Simulation summary

| crystal | system | functional | remark | result |
|---|---|---|---|---|
| amorphous HfO2 with 6.7×10¹⁴ OH/cm² | reaction O-H* + HfCp2Cl2 → O-Hf(C5H5)Cl2* + CpH (HfCp2Cl2 = dichlorobis(cyclopentadienyl)hafnium) at a full inhibitor layer of acetylacetone (enol) (bound by Hacac + OH* → C5H7O2* + H2O; 3.3 per nm²), less one molecule per cell,, 1.19 nm² surface unit cell | HSE06-D3(BJ)//r2SCAN+rVV10 | not checked against measurements; from a constrained structure, not a true saddle; one patch of a glass that a learned potential made | transition-state energy referenced to the reactants at infinite separation 1.86 eV; reaction barrier from the adsorbed state 2.63 eV; ETS(inhibited) − ETS(uninhibited), each at its best site 2.70 eV |
| amorphous SiO2 with 4.1 OH per nm² | reaction O-H* + Ru(EtCp)2 → O-Ru(EtCp)* + EtCpH (Ru(EtCp)2 = bis(ethylcyclopentadienyl)ruthenium) at a full inhibitor layer of (dimethylamino)trimethylsilane (bound by SiMe3(NMe2) + H* → SiC3H9* + C2H7N; 2.8 per nm²), less one molecule per cell,, 1.45 nm² cell, gas at 10 Pa | transition-state theory on ωB97M-V//r2SCAN+rVV10 | not checked against measurements; one patch of a glass that a learned potential made; the slab has a lower form; with estimated vibrations | lg(r_net / s⁻¹) per site, competing pathways excluded, T = 150 °C -26.3; lg(r_net / s⁻¹) per site, competing pathways excluded, T = 250 °C -21.9; lg(r_net / s⁻¹) per site, competing pathways excluded, T = 350 °C -18.9 |